formula & symmetry & system & theory & remark & result & expt. \\
\hline
CaZnIn4 & - & thin (110)-oriented layer, about 13 Å thick, orientation given in the ordered crystal's axes, with lithium in place of the outermost calcium & LDA & - & DOS near EF (about ±0.2 eV) 0.378 states/eV per atom & - \\
Ca3Au4Zn7 & P-1, no. 2 & neutral Zn antisite on the Au site (ZnAu) (5-fold site), supercell of 28 atoms & r2SCAN & - & DOS near EF (about ±0.4 eV) 0.391 states/eV per atom & - \\
zinc-blende CdTe & - & - & HSE06@PBE & - & calculated band gap 1.36 eV & band gap 1.5 eV (zinc blende) \\
TiTaIn2 & P4/mmm & - & PBEsol & - & ΘD (elastic) 305.1 K & - \\
Ir7Co & Fm-3m & - & mTASK & - & DOS near EF (about ±0.4 eV) 0.742 states/eV per atom; near-EF spin polarization -10.65 %; maximum atom-resolved spin moment 2.427 μB & - \\
MgZn6Te7 & R3m, no. 160 & neutral Zn vacancy (VZn) (site 2 of 6), 42-atom supercell, elemental reference states & r2SCAN & - & defect formation energy 2.77 eV & - \\
HgGa2Se3Te & P1, no. 1 & Hg-site In (InHg), sublattice concentration 1/5 & WC & doubtful: it includes the strain energy of another functional's geometry & substitutional energy 0.42 eV & - \\
Hf5CN4 & C2/m, no. 12 & (1 0 0) facet, 18.5 Å thick film & PBEsol & - & WF 3.96 eV & - \\
ZrReSe4 & C2/m, no. 12 & 2D form, number of layers: 1 & r2SCAN+rVV10 & doubtful: the cells may differ in a second way, such as a distortion that only some of them made, so their differences needn't come from the stated change & cleaving energy 0.37 J/m² & - \\
Mg2PdAu8 & C2/m, no. 12 & (0 0 1) facet, 12.4 Å thick film & EAM (force field) & - & surface energy 1.32 J/m² & - \\
KGeF3 & P21/m, no. 11 & neutral F vacancy (VF) (4-fold site), supercell of 30 atoms & HSE06 & - & calculated largest Eg near the Fermi energy 2.245 eV; calculated energy of the lowest unoccupied state relative to the highest occupied state 1.661 eV; total spin moment per cell 1 μB; maximum atom-resolved spin moment 0.119 μB & - \\
ZrWSi & Pnma, no. 62 & (0 0 1) facet, 8.2 Å thick film & PBEsol & - & DOS near EF (about ±0.2 eV) 0.687 states/eV per atom & - \\